Simulation summary

cubic AlRu (Pm-3m, No. 221), unsupported Ø 0.57 nm nanowire with [110] axial orientation, made, 8-atom Al4Ru4 repeat unit by PBEsol on rescaled r2SCAN geometries (remark: functionals differ widely on its moments; its moments gain little, and may vanish with more k-points; another spin state competes) -> max. site magnetic moment 0.06 μB, minimum local magnetic moment (negative if antiparallel to the largest) 0.00 μB, summed site magnetic moments Σm_i per 8-atom cell 0.20 μB
hexagonal Co (P63/mmc, No. 194), unsupported Ø 0.43 nm nanowire with [10-10] axial orientation, made, 6 atoms/cell by r2SCAN on rescaled PBEsol geometries (remark: a lower magnetic state may have been missed) -> max. site magnetic moment 2.10 μB, minimum local magnetic moment (negative if antiparallel to the largest) 1.95 μB, summed site magnetic moments Σm_i per 6-atom cell 12.30 μB
cubic Rh (Fm-3m, No. 225), freestanding 3.08-nm-thick (111)-oriented thin film, 14 ML thick by PBEsol on rescaled r2SCAN geometries (remark: functionals differ widely on its moments) -> max. site magnetic moment 0.00 μB